At the ωB97M-V//r²SCAN+rVV10 level, the reaction O-HfI3* + H2O + H2O → O-HfI2(OH)* + HI + H2O (co-reactant's ligand exchange; following O-H* + HfI4 → O-HfI3* + HI; the grafted Hf is bonded to one O and one OH of the surface) on α-cristobalite SiO₂(101) with 4.9 Q3 silanols (single Si-OH) per nm² (1.63 nm² supercell) (remark: r2SCAN+rVV10 missed its lab check on barriers; the saddle covers only part of the step; the saddle may be that of another motion) shows an activation barrier (from the adsorbed state) of 1.15 eV, a transition-state energy (relative to the separated reactants) of -0.63 eV and an overall barrier (largest rise from any state to a later one, desorption included) of 1.84 eV.